Simulation summary

crystal	symmetry	case	theory	remark	surface energy σ [J/m²]
LaNiAl4Ge2	R-3m	(10-10) surface, 5.9 Å film	HSE	doubtful: it includes the strain energy of another functional's geometry	1.43
Ag1 In1 S2(100)	Pna2$_{1}$, orthorhombic	14.0 Å film	r²SCAN	-	0.44
Fe2 Ge1 O5(001)	Cmcm, orthorhombic	14.2 Å film	GGA-PBEsol	-	0.61
PtCuZn3	C2/c	(001) surface, 8.7 Å film	r²SCAN	-	1.14
Hf1 O4 W1(110)	I4$_{1}$md, tetragonal	9.6 Å film	PET-OMat-S (machine-learned potential)	-	1.38
Ba1 In3 Pt1(100)	P4/nmm, tetragonal	4.8 Å film	HSE12s	doubtful: it includes the strain energy of another functional's geometry	0.67
Ca5 S4 Se1(010)	C2/m, monoclinic	4.0 Å film	r²SCAN	-	0.84
Rh2AgSn4	R-3m	(10-11) surface, 10.9 Å film	DFT-LDA	doubtful: it includes the strain energy of another functional's geometry	1.03
Cs1 H1 O7 S2(010)	P$\bar{1}$, triclinic	7.6 Å film	HSE	-	0.07
PtAu8	I4/mmm	(001) surface, 8.1 Å film	GGA-PBEsol	-	1.30
N1 Sb2 Sr4(100)	I4/mmm, tetragonal	12.6 Å film	PET-OMat-S (machine-learned potential)	-	0.57
Cr1 F6 Mg1 Rb1(11$\bar{2}$0)	P312, trigonal	10.5 Å film	PBEsol+U	doubtful: it includes the strain energy of another functional's geometry	0.77
As1 Hg1 Sb1(11$\bar{2}$0)	P3m1, trigonal	21.8 Å film	GGA-PBEsol	-	0.43
Hg1 Se1(001)	Pmmn, orthorhombic	19.2 Å film	PET-OMAD-S (machine-learned potential)	-	0.29
Heusler MnPd$_{2}$In(110)	-	6.7 Å film	GGA-PBEsol	-	1.35
Ir1 Sc1 Sn1(10$\bar{1}$0)	P$\bar{6}$2m, hexagonal	13.0 Å film	PET-MAD-S 1.6 (machine-learned potential)	-	1.69